compound	case	theory	remark	result
bare ruthenium(0001)	TaCl5 adsorbed on a full inhibitor layer of aniline (bound by aniline → C6H6N* + ½ H2; 1.9 per nm²), less one molecule per cell,, 10 Pa gas pressure, 1.57 nm² cell	transition-state theory on rev-vdW-DF2//r2SCAN+rVV10	not checked against measurements; with estimated vibrations	log10 of the equilibrium site occupancy (fraction of sites) by the intact molecule at 400 °C, neglecting reactions 0.0
bare TiN(100)	Mo(C6H6)2 adsorbed on a full inhibitor layer of bis(dimethylamino)dimethylsilane (bound by SiMe2(NMe2)2 → SiC4H12N* + C2H6N*; 1.1 per nm²), less one molecule per cell,, 1.78 nm² cell, gas at 10 Pa	transition-state theory on rev-vdW-DF2//r2SCAN+rVV10	not checked against measurements; a structure isn't fully relaxed; its electronic state is in doubt; with estimated vibrations	log10 of the equilibrium site occupancy (fraction of sites) by the intact molecule at 250 °C, neglecting reactions -5.7
a-SiO2 (4.1 OH/nm²)	MoO2Cl2 adsorbed on a full inhibitor layer of acetic acid (bound by AcOH + OH* → C2H3O2* + H2O; 3.4 per nm²), less one molecule per cell,, 10 Pa gas pressure, 1.45 nm² cell	transition-state theory on optB88-vdW//r2SCAN+rVV10	not checked against measurements; one patch of a glass that a learned potential made; the slab has a lower form; with estimated vibrations	log10 of the equilibrium site occupancy (fraction of sites) by the intact molecule at 400 °C, neglecting reactions -7.2
bare tungsten(110)	bis(cyclopentadienyl)dimethylhafnium adsorbed on a full inhibitor layer of (dimethylamino)trimethylsilane (bound by SiMe3(NMe2) → SiC5H14N* + ½ H2; 2.0 per nm²), less one molecule per cell,, 10 Pa gas pressure, 1.48 nm² cell	transition-state theory on rev-vdW-DF2//r2SCAN+rVV10	not checked against measurements; with estimated vibrations	log10 of the equilibrium site occupancy (fraction of sites) by the intact molecule at 250 °C, neglecting reactions -0.1
a-HfO2 (6.7 OH/nm²)	tricarbonyl(trimethylenemethane)ruthenium adsorbed on a full inhibitor layer of bis(dimethylamino)dimethylsilane (bound by SiMe2(NMe2)2 + H* → SiC4H12N* + C2H7N; 1.7 per nm²), 10 Pa gas pressure, 1.19 nm² cell	transition-state theory on HSE06-D3(BJ)//r2SCAN+rVV10	not checked against measurements; one patch of a glass that a learned potential made; with estimated vibrations	log10 of the equilibrium site occupancy (fraction of sites) by the intact molecule at 250 °C, neglecting reactions -8.6
bare copper(111)	RuO4 adsorbed on a full inhibitor layer of aniline (bound by aniline → C6H6N* + ½ H2; 5.4 per nm²), 10 Pa gas pressure, 1.48 nm² cell	transition-state theory on r2SCAN+rVV10	not checked against measurements; with estimated vibrations	log10 of the equilibrium site occupancy (fraction of sites) by the intact molecule at 250 °C, neglecting reactions -6.1
hydroxylated monoclinic ZrO2(-111), with 4.5 bridging OH per nm²	tricarbonyl(trimethylenemethane)ruthenium adsorbed on a full inhibitor layer of aniline (bound by aniline + OH* → C6H6N* + H2O; 2.3 per nm²), 1.33 nm² cell, gas at 10 Pa	transition-state theory on r2SCAN+rVV10	not checked against measurements; with estimated vibrations	log10 of the equilibrium site occupancy (fraction of sites) by the intact molecule at 250 °C, neglecting reactions -5.0
bare molybdenum(110)	tricarbonyl(cycloheptatriene)molybdenum adsorbed on a full inhibitor layer of pyridine (bound by pyridine → C5H4N* + ½ H2; 4.6 per nm²), 10 Pa gas pressure, 1.54 nm² cell	transition-state theory on optB88-vdW//r2SCAN+rVV10	not checked against measurements; with estimated vibrations	log10 of the equilibrium site occupancy (fraction of sites) by the intact molecule at 250 °C, neglecting reactions -7.8
amorphous Ta2O5 slab with a surface OH density of 4.7 nm⁻² bearing the O-Ru(CO)3(tmm·H)* species from addition of Ru(tmm)(CO)3 to O-H*	H2 adsorbed, 10 Pa gas pressure, 1.27 nm² cell	transition-state theory on optB88-vdW//r2SCAN+rVV10	not checked against measurements; one patch of a glass that a learned potential made; the slab has a lower form	log10 of the equilibrium site occupancy (fraction of sites) by the intact molecule at 250 °C, neglecting reactions -5.4
amorphous Si3N4 film surface with NH2 and NH site densities of 4.3 and 4.3 nm⁻², respectively	methoxo(methyl)bis(methylcyclopentadienyl)hafnium adsorbed on a full inhibitor layer of acetic acid (bound by AcOH + NH2* → C2H3O2* + NH3; 4.3 per nm²), 10 Pa gas pressure, 1.16 nm² cell	transition-state theory on ωB97M-V//r2SCAN+rVV10	not checked against measurements; one patch of a glass that a learned potential made; the slab has a lower form; with estimated vibrations	log10 of the equilibrium site occupancy (fraction of sites) by the intact molecule at 250 °C, neglecting reactions -6.3
a-TiO2 (4.1 OH/nm²)	TiCl4 adsorbed, 10 Pa gas pressure, 1.46 nm² cell	transition-state theory on HSE06-D3(BJ)//r2SCAN+rVV10	not checked against measurements; one patch of a glass that a learned potential made; the adsorbed molecule has a nearly broken bond	log10 of the equilibrium site occupancy (fraction of sites) by the intact molecule at 250 °C, neglecting reactions 0.0
amorphous Si2N2O with 1.7 NH2, 3.4 OH and 3.4 NH per nm²	SiCl4 adsorbed, 1.18 nm² cell, gas at 10 Pa	transition-state theory on HSE06-D3(BJ)//r2SCAN+rVV10	not checked against measurements; one patch of a glass that a learned potential made; the slab has a lower form	log10 of the equilibrium site occupancy (fraction of sites) by the intact molecule at 250 °C, neglecting reactions -7.1
a-Al2O3 (7.2 OH/nm²)	tricarbonyl(cycloheptatriene)molybdenum adsorbed on a full inhibitor layer of ethanol (bound by EtOH + OH* → C2H5O* + H2O; 5.4 per nm²), less one molecule per cell,, 10 Pa gas pressure, 1.11 nm² cell	transition-state theory on ωB97M-V//r2SCAN+rVV10	not checked against measurements; one patch of a glass that a learned potential made; the slab has a lower form; with estimated vibrations	log10 of the equilibrium site occupancy (fraction of sites) by the intact molecule at 250 °C, neglecting reactions -5.7